[DFT-r2SCAN] monoclinic Ag3O4 (silver oxide) (#14): E_f = -0.09 eV atom⁻¹